Computed values

HgSnS in P3m1 was studied in DFT (PBEsol) (remark: doubtful: it relaxed to a cell whose proportions differ from the given one's by over 8%; without LO-TO splitting), where its highest zone-center phonon equals 171 cm-1. Within PET-OMat-S (machine-learned potential), Ge4S2SeTe in R3m (remark: without LO-TO splitting) is found to have a highest zone-center phonon of 251 cm-1. Li3AcBi2 in P-3m1 was studied in DFT (PBEsol) (remark: without LO-TO splitting), where its highest zone-center phonon equals 342 cm-1. Within r2SCAN meta-GGA, Y5CN4 in R-3m (remark: without LO-TO splitting) is found to have a highest zone-center phonon of 565 cm-1. YPtZnAl2 in I4mm was studied in DFT (PBEsol) (remark: without LO-TO splitting), where its highest zone-center phonon equals 336 cm-1. FeNi5 in Pmmm was studied in DFT (PBEsol) (remark: without LO-TO splitting), where its highest zone-center phonon equals 297 cm-1. Cs2Cd2SnTe4 in C2/m was studied in SevenNet-l3i5 (machine-learned potential) (remark: without LO-TO splitting), where its highest zone-center phonon equals 138 cm-1. Within PET-MAD-S 1.6 (machine-learned potential), MgAgCl3 in R-3 (remark: without LO-TO splitting) is found to have a highest zone-center phonon of 283 cm-1. Within DFT (PBEsol), SrMgAgAl2 in Imm2 (remark: without LO-TO splitting) is found to have a highest zone-center phonon of 287 cm-1. Within DFT (PBEsol), HfPdCuIn in F-43m (remark: without LO-TO splitting) is found to have a highest zone-center phonon of 162 cm-1. Within DFT (PBEsol), Y3MnAl3Si2 in P-62m (remark: not the ground state; without LO-TO splitting) is found to have a highest zone-center phonon of 312 cm-1. Within PET-OMat-S (machine-learned potential), Au7Ag6 in R-3m (remark: without LO-TO splitting) is found to have a highest zone-center phonon of 201 cm-1. Fe3Ga2 in R-3m was studied in DFT (PBEsol) (remark: without LO-TO splitting), where its highest zone-center phonon equals 270 cm-1. Within PET-OMAD-S (machine-learned potential), Pd8AgZn2 in C2/m (remark: without LO-TO splitting) is found to have a highest zone-center phonon of 217 cm-1. Within DFT (PBEsol), Mn2Pd6Ag in C2/m (remark: not the ground state; without LO-TO splitting) is found to have a highest zone-center phonon of 213 cm-1. Within DFT (PBEsol), Ti5In6 in Immm (remark: without LO-TO splitting) is found to have a highest zone-center phonon of 254 cm-1. Within PET-OMat-S (machine-learned potential), BaCu2Sb2Se6 in P-1 (remark: without LO-TO splitting) is found to have a highest zone-center phonon of 214 cm-1. Within MACE-MPA-0 (machine-learned potential), Sr5N2Se2 in C2/m (remark: without LO-TO splitting) is found to have a highest zone-center phonon of 318 cm-1. HfPtPd2 in I4/mmm was studied in PET-OMat-S (machine-learned potential) (remark: without LO-TO splitting), where its highest zone-center phonon equals 182 cm-1. Within DFT (PBEsol), CaAl2Se4 in I422 (remark: without LO-TO splitting) is found to have a highest zone-center phonon of 414 cm-1. Within DFT (PBEsol), NbPt2Pd6 in C2/m (remark: without LO-TO splitting) is found to have a highest zone-center phonon of 209 cm-1. Within DFT (PBEsol), Y3Pd2Ga3Ge in P-62m (remark: without LO-TO splitting) is found to have a highest zone-center phonon of 197 cm-1. Within DFT (PBEsol), YGaSe2 in R-3m (remark: without LO-TO splitting) is found to have a highest zone-center phonon of 207 cm-1. Within r2SCAN meta-GGA, VSnS4 in P21/c (remark: doubtful; without LO-TO splitting) is found to have a highest zone-center phonon of 413 cm-1. Within MACE-MPA-0 (machine-learned potential), K4ZnSb2 in R-3m (remark: without LO-TO splitting) is found to have a highest zone-center phonon of 270 cm-1. Within rVV10, TaSn2S6 in C2/m (remark: without LO-TO splitting) is found to have a highest zone-center phonon of 327 cm-1. Within MACE-MPA-0 (machine-learned potential), Y5SiSe4 in I4/m (remark: without LO-TO splitting) is found to have a highest zone-center phonon of 308 cm-1. Within DFT (PBEsol), Pt2GeSi2 in P21/m (remark: without LO-TO splitting) is found to have a highest zone-center phonon of 421 cm-1. Pd3Ag4 in Immm was studied in EAM (force field) (remark: without LO-TO splitting), where its highest zone-center phonon equals 190 cm-1. Within MACE-MPA-0 (machine-learned potential), Mg2Y3Sc in P4/mmm (remark: without LO-TO splitting) is found to have a highest zone-center phonon of 209 cm-1. Within MACE-MPA-0 (machine-learned potential), Ti2Fe3Pt4 in C2/m (remark: without LO-TO splitting) is found to have a highest zone-center phonon of 223 cm-1. Cr2RhN in R3m was studied in MACE-MPA-0 (machine-learned potential) (remark: without LO-TO splitting), where its highest zone-center phonon equals 438 cm-1.